With r²SCAN+rVV10 with HSE06 band edges, we obtain for a MoTeSe/MoTeS heterobilayer (remark: this method failed a lab check: barrier for holes) a valence band offset (MoTeS relative to MoTeSe) of -0.405 eV.

With r²SCAN+rVV10 with HSE06 band edges, we obtain for WSeTe on CdI2 (remark: this method failed a lab check: barrier for holes) a valence band offset (CdI2 relative to WSeTe) of -2.01 eV.

With r²SCAN+rVV10 with HSE06 band edges, we obtain for a CH/In2Se3-tet heterobilayer (remark: this method failed a lab check: barrier for holes) a valence band offset (In2Se3-tet relative to CH) of -0.111 eV.

Calculations on an InOBr/SnS2 heterobilayer with r²SCAN+rVV10 with HSE06 band edges (remark: this method failed a lab check: barrier for holes) yield a valence band offset (SnS2 relative to InOBr) of 0.575 eV.

With r²SCAN+rVV10 with HSE06 band edges, we obtain for a PdS2/MoSSe heterobilayer (remark: this method failed a lab check: barrier for holes) a valence band offset (MoSSe relative to PdS2) of 0.614 eV.

Calculations on a CdPSe3/MoTe2 heterobilayer with r²SCAN+rVV10 with HSE06 band edges (remark: this method failed a lab check: barrier for holes) yield a valence band offset (MoTe2 relative to CdPSe3) of 1.15 eV.

With r²SCAN+rVV10 with HSE06 band edges, we obtain for a ScOBr/Mo0.25W0.75Se2 heterobilayer (remark: this method failed a lab check: barrier for holes) a valence band offset (Mo0.25W0.75Se2 relative to ScOBr) of 2.81 eV.

Calculations on a WSe2/ZrNI heterobilayer with r²SCAN+rVV10 with HSE06 band edges (remark: this method failed a lab check: barrier for holes) yield a valence band offset (ZrNI relative to WSe2) of -0.150 eV.

With r²SCAN+rVV10 with HSE06 band edges, we obtain for a ZrNCl/GeS heterobilayer (remark: this method failed a lab check: barrier for holes) a valence band offset (GeS relative to ZrNCl) of 1.93 eV.

Calculations on MgCl2 on BiITe with r²SCAN+rVV10 with HSE06 band edges (remark: this method failed a lab check: barrier for holes) yield a valence band offset (BiITe relative to MgCl2) of 3.43 eV.

Calculations on a WSeS/Bi2Se3 heterobilayer with r²SCAN+rVV10 with HSE06 band edges (remark: this method failed a lab check: barrier for holes) yield a valence band offset (Bi2Se3 relative to WSeS) of -0.391 eV.

Calculations on a SrFI/MoTe2 heterobilayer with r²SCAN+rVV10 with HSE06 band edges (remark: this method failed a lab check: barrier for holes) yield a valence band offset (MoTe2 relative to SrFI) of 2.18 eV.

With r²SCAN+rVV10 with HSE06 band edges, we obtain for a WSeTe/PtTeS heterobilayer (remark: unreliable, as it has next to no gap; this method failed a lab check: barrier for holes) a valence band offset (PtTeS relative to WSeTe) of -1.31 eV.

Calculations on MoSe2 on WSeS with r²SCAN+rVV10 with HSE06 band edges (remark: this method failed a lab check: barrier for holes) yield a valence band offset (WSeS relative to MoSe2) of -0.262 eV.

Calculations on a MoTe2/MoSe2 heterobilayer with r²SCAN+rVV10 with HSE06 band edges (remark: this method failed a lab check: barrier for holes) yield a valence band offset (MoSe2 relative to MoTe2) of -0.473 eV.

With r²SCAN+rVV10 with HSE06 band edges, we obtain for a SiH/MoSi2N4 heterobilayer (remark: this method failed a lab check: barrier for holes) a valence band offset (MoSi2N4 relative to SiH) of -0.400 eV.

Calculations on a SnS/SnS2 heterobilayer with r²SCAN+rVV10 with HSE06 band edges (remark: unreliable, as it has next to no gap; this method failed a lab check: barrier for holes) yield a valence band offset (SnS2 relative to SnS) of -2.02 eV.

With r²SCAN+rVV10 with HSE06 band edges, we obtain for a HfSSe/GaS heterobilayer (remark: this method failed a lab check: barrier for holes) a valence band offset (GaS relative to HfSSe) of -0.635 eV.

With r²SCAN+rVV10 with HSE06 band edges, we obtain for GaTe on PtSe2 (remark: this method failed a lab check: barrier for holes) a valence band offset (PtSe2 relative to GaTe) of -0.146 eV.

Calculations on a phosphorene/In2Se3-oct heterobilayer with r²SCAN+rVV10 with HSE06 band edges (remark: unreliable, as it has next to no gap; this method failed a lab check: barrier for holes) yield a valence band offset (In2Se3-oct relative to phosphorene) of -1.18 eV.

Calculations on a ZnPS3/GaGeTe heterobilayer with r²SCAN+rVV10 with HSE06 band edges (remark: this method failed a lab check: barrier for holes) yield a valence band offset (GaGeTe relative to ZnPS3) of 1.47 eV.

Calculations on a PtTeS/PtSe2 heterobilayer with r²SCAN+rVV10 with HSE06 band edges (remark: this method failed a lab check: barrier for holes) yield a valence band offset (PtSe2 relative to PtTeS) of 0.449 eV.

Calculations on a WSSe/WTeSe heterobilayer with r²SCAN+rVV10 with HSE06 band edges (remark: this method failed a lab check: barrier for holes) yield a valence band offset (WTeSe relative to WSSe) of -0.157 eV.

With r²SCAN+rVV10 with HSE06 band edges, we obtain for a MoTeS/Mo0.75W0.25Te2 heterobilayer (remark: this method failed a lab check: barrier for holes) a valence band offset (Mo0.75W0.25Te2 relative to MoTeS) of 1.08 eV.